[DFT-r2SCAN] TiB2 (P6/mmm), Rh migration by the interstitial mechanism: Bader charge of Rh (in the lowest state) = -1.23 e, magnetic moment of Rh (in the lowest state) = 0 μB, relaxation volume (in the lowest state) = 24.5 Å³, shortest Rh-B distance (in the lowest state) = 1.95 Å, shortest Rh-Ti distance (in the lowest state) = 2.46 Å
[DFT-r2SCAN] ZrN (Fm-3m), Rh migration by the interstitial mechanism: Bader charge of Rh (in the lowest state) = -1.32 e, magnetic moment of Rh (in the lowest state) = 0 μB, relaxation volume (in the lowest state) = 24.6 Å³, shortest Rh-N distance (in the lowest state) = 1.97 Å, shortest Rh-Zr distance (in the lowest state) = 2.40 Å